Computed values

Within PBE, rhombohedral HfZrCN [R3m] (-1.6% biaxial strain in the (0001) plane) is found to have a DOS within ~0.2 eV of E$_{F}$ of 0.237 states/eV per atom and an average electron speed at the Fermi level of 8.648 10⁵ m/s.

Within PBE+D3(BJ), orthorhombic LuLaTe$_{6}$ [Amm2] (-2.4% uniaxial strain along [100]) is found to have a DOS within ~0.2 eV of E$_{F}$ of 0.242 states/eV per atom, an E$_{strained}$ − E$_{unstrained}$ of 2.451 meV/atom and a longitudinal stress in uniaxial tension (+) or compression (−) of -1.288 GPa.

tetragonal PdPb$_{2}$ [I4/mcm] (+3% uniaxial strain along [001]) was studied in PBEsol, where its DOS within ~0.2 eV of E$_{F}$ equals 0.531 states/eV per atom.

NiAg [R-3m] (+1.5% uniaxial strain along [0001]) was studied in WC (remark: doubtful), where its DOS within ~0.2 eV of E$_{F}$ equals 1.023 states/eV per atom.

Within PBE, Sr2RuNbO6 [I4/m] (+2.25% biaxial strain in the (001) plane) is found to have a DOS within ~0.2 eV of E$_{F}$ of 0.337 states/eV per atom, a spin polarization near the Fermi level of -85.46 %, a largest atomic spin magnetic moment of 0.769 μ_B, an E$_{strained}$ − E$_{unstrained}$ of 11.56 meV/atom and an average in-plane stress (tensile positive) of 6.520 GPa.

tetragonal ordered PdGe$_{0.5}$Si$_{0.5}$ [P4/mmm] (on the lattice of Ni2GeSi) was studied in AM05 (remark: doubtful: it relaxed to a cell whose proportions differ from the given one's by over 8%), where its DOS within ~0.2 eV of E$_{F}$ equals 0.280 states/eV per atom and its average electron speed at the Fermi level equals 8.912 10⁵ m/s.

Within SCAN, rhombohedral VMoC$_{2}$ [R$\bar{3}$m] (at 9 GPa) is found to have a DOS within ~0.2 eV of E$_{F}$ of 0.537 states/eV per atom and an average electron speed at the Fermi level of 5.319 10⁵ m/s.

Within PBE, hexagonal ReRu$_{3}$ [P6$_{3}$/mmc] is found to have a DOS within ~0.2 eV of E$_{F}$ of 0.673 states/eV per atom.

Within rev-vdW-DF2, orthorhombic In$_{2}$B$_{3}$Sb$_{5}$ [Fmm2] (at 0.5 GPa) is found to have a DOS within ~0.2 eV of E$_{F}$ of 0.421 states/eV per atom.

Within LDA, tetragonal La$_{2}$Fe$_{3}$AuSi$_{4}$ [P$\bar{4}$m2] (remark: not the ground state; doubtful) is found to have a DOS within ~0.2 eV of E$_{F}$ of 0.698 states/eV per atom and a largest atomic spin magnetic moment of 1.048 μ_B.

monoclinic Ti$_{4}$B$_{3}$C [Pm] (+2.4% biaxial strain in the (001) plane, other dimensions held) was studied in optB88-vdW, where its DOS within ~0.2 eV of E$_{F}$ equals 0.501 states/eV per atom.

Within r2SCAN, hexagonal ordered Ru$_{2}$Ge$_{0.5}$Si$_{0.5}$ [P$\bar{6}$m2] is found to have a DOS within ~0.2 eV of E$_{F}$ of 0.897 states/eV per atom, a spin polarization near the Fermi level of -47.51 % and a largest atomic spin magnetic moment of 1.044 μ_B.